Simulation summary

Ti4InAlN2 (P-6m2), -1.2% (11-20) biaxial strain / PBEsol / average volume per atom 13.2 Å³ per atom